| Compound | Functional | Remark | ΔE (surface-bond-breaking vs lowest-energy intact configuration) [eV] |
|---|---|---|---|
| In6 cluster on H-terminated Si(111) (one H per top Si atom) | r2SCAN+rVV10 | this method missed its lab check; reactions weren't searched for, so a lower one may exist | 0.02 |
| a 4-atom Mn cluster on bare cubic TaN(100), distorted | PBEsol | a soft, vacancy-free slab, unlike the real crystal; the same calculation in r2SCAN+rVV10 missed its lab check; reactions weren't searched for, so a lower one may exist | -0.56 |
| Co_n cluster (n = 5) adsorbed on a 1T-phase HfS₂ monolayer | r2SCAN+rVV10 | this method missed its lab check; reactions weren't searched for, so a lower one may exist | -0.60 |
| cluster of 4 Ti atoms on TiN(111) where the next N layer is replaced in full by O | r2SCAN+rVV10 | an idealized termination; this method missed its lab check; reactions weren't searched for, so a lower one may exist | -0.32 |
| Al_3/α-cristobalite SiO₂(101), F coverage 4.9 per nm² | r2SCAN+rVV10 | this method missed its lab check; reactions weren't searched for, so a lower one may exist | -1.72 |
| Ti_3 cluster on the clean TiC(100) surface | r2SCAN+rVV10 | this method missed its lab check; reactions weren't searched for, so a lower one may exist | 0.08 |
| monolayer MoS₂ with an adsorbed Ta_3 cluster | r2SCAN+rVV10 | this method missed its lab check; reactions weren't searched for, so a lower one may exist | -3.92 |
| 2-atom Ru nanocluster on the clean (10-10) face of wurtzite-type ZnO | r2SCAN+rVV10 | this method missed its lab check; reactions weren't searched for, so a lower one may exist | -0.63 |